First-principles data

[HSE06 ΔSCF on r²SCAN+rVV10 geometries] OH-terminated m-HfO2(-111) (terminal OH: 2.3 nm⁻², bridging OH: 2.3 nm⁻²), surface Hf atom (bonded to 6 O, and to O of the adsorbate; 1.6 Å below the adsorbate-free surface's top heavy atom; one of 2 alike) beside the adsorbed product of the step O-Hf(OMe)3* + H2O → O-Hf(OH)(OMe)2* + MeOH (earlier: Hf(OMe)4 monomer binds at O-H and loses OMe as MeOH), 0.76 nm⁻² coverage (remark: its lab check passed, but had no case like this; the product may have lower forms; less sure for a transition metal in a compound): core-level Hf 4f7/2 binding-energy shift (relative to the substrate's own line) = 0.18 eV